DFT results

According to PBE, CoZnO2 [P1] (remark: doubtful) has an electronic density of states near the Fermi level (within about 0.4 eV) of 0.170 states/eV per atom and a maximum local spin moment of 2.234 Bohr magnetons. According to PBE, CoRu₅ [#164] has an electronic density of states near the Fermi level (within about 0.4 eV) of 0.978 states/eV per atom, a spin polarization around the Fermi energy of -5.56 % and a maximum local spin moment of 1.265 Bohr magnetons. At the LDA level, AgCuO4 [Imma] (-1% uniaxial strain along [010]) shows an electronic density of states near the Fermi level (within about 0.4 eV) of 0.725 states/eV per atom and a maximum local spin moment of 0.000 Bohr magnetons. At the TPSS level, Al₆CuPt₂Ti₃ [#44] shows an electronic density of states near the Fermi level (within about 0.4 eV) of 0.531 states/eV per atom. According to PBEsol, Al₂Mg [#69] has an electronic density of states near the Fermi level (within about 0.4 eV) of 0.401 states/eV per atom. According to PBEsol, Hf2Zr3Ti3N8 [P2/m] (-3% biaxial strain in the (001) plane) has an electronic density of states near the Fermi level (within about 0.4 eV) of 0.327 states/eV per atom, a total energy per atom referenced to zero strain of 45.82 meV atom⁻¹ and an average in-plane normal stress (+ tensile, − compressive) of -24.43 GPa. At the LDA level, SnGe₇Pb₄ [#156] shows an electronic density of states near the Fermi level (within about 0.4 eV) of 0.230 states/eV per atom. At the r2SCAN level, MoV₂S₆ [#136] (at 10 GPa) shows an electronic density of states near the Fermi level (within about 0.4 eV) of 0.624 states/eV per atom.